{"compound": "K3GaF6", "space_group": "Fm-3m, cubic", "method": "r²SCAN", "high-frequency dielectric constant": 1.95, "wavenumber of the lowest optical phonon at the Γ point [cm⁻¹]": -91, "highest Γ-point phonon frequency including LO–TO splitting [cm⁻¹]": 565}
{"compound": "YCuZnP2", "space_group": "P3m1, trigonal", "method": "r²SCAN", "high-frequency dielectric constant": 15.60, "wavenumber of the lowest optical phonon at the Γ point [cm⁻¹]": 86, "highest Γ-point phonon frequency including LO–TO splitting [cm⁻¹]": 349}
{"compound": "Tl2CdSnTe4", "space_group": "I-42m, tetragonal", "method": "r²SCAN", "high-frequency dielectric constant": 11.74}
{"compound": "CuBe2GaTe4", "space_group": "I-42m, tetragonal", "method": "HSE", "high-frequency dielectric constant": 7.97, "wavenumber of the lowest optical phonon at the Γ point [cm⁻¹]": 78, "highest Γ-point phonon frequency including LO–TO splitting [cm⁻¹]": 488}